When B4AsP3 (P-43m) is calculated with AM05, the H_V (empirical estimate) is 23.21 GPa, the longitudinal acoustic velocity (polycrystalline average) is 10.03 km s⁻¹, the shear sound speed (polycrystalline) is 6.495 km s⁻¹ and the θ_D^el is 926.0 K.
When InB3N4 (P-43m) is calculated with PET-OMat-S (machine-learned potential), the H_V (empirical estimate) is 18.05 GPa, the longitudinal acoustic velocity (polycrystalline average) is 8.945 km s⁻¹, the shear sound speed (polycrystalline) is 4.810 km s⁻¹ and the θ_D^el is 794.0 K.